AM05 gives Ag1 Ni1 Se1 Te1 in R3m (P = 12 GPa) (remark: doubtful: the average over energy may be far from the value at the Fermi level itself, and can even change the other way) a near-Fermi-level density of states (DOS, window half-width ≈ 0.2 eV) of 0.513 states/eV per atom.
PBE predicts that TiRuTe in F-43m (on the lattice of TiFeTe) has a bulk modulus B of 254 GPa.
PET-OMat-S (machine-learned potential) predicts that MgAgAs-type LuNiSb has an enthalpy of formation of -0.9 eV atom⁻¹.
PET-OMAD-S (machine-learned potential) gives Al1 Ta1 in P4/mmm an energy relative to the CuPt-type phase of -140.4 meV/atom.